Task: estimate the vdW-DF2 result for a 2D sheet of Ta2PdS3Se3 (space group Cm, monoclinic) (layer number N = 1) (remark: doubtful).
Answer: WF 5.69 eV

Task: estimate the DFT-LDA result for the (11-20) surface plane of AlTi (space group P-6m2, hexagonal) (thickness t = 8.6 Å).
Answer: WF 3.59 eV

Task: estimate the r²SCAN result for the (110) surface of Ni2Si (space group Fm-3m) (13.2 Å film).
Answer: WF 4.93 eV
Experiment gives Ni2Si (Pnma) a work function of 4.94 eV.

Task: estimate the WC result for the (11-20) surface of Fe2SeTe (space group P-6m2) (8.0 Å film).
Answer: WF 5.00 eV